r2SCAN on HSE06 geometries gives the P self-interstitial (Pᵢ) in InP (charge 0, spin 1/2, about Cs symmetry, nucleus: P with 1 P at 2.13 Å and 3 In at 2.52 to 2.62 Å, 2.13 Å from the atom with the most spin) (remark: the isotropic part lacks core polarization) a ³¹P Fermi contact hyperfine constant of 41.7 MHz and a dipolar ³¹P hyperfine coupling T (A∥ = A_iso + 2T) of 69.7 MHz.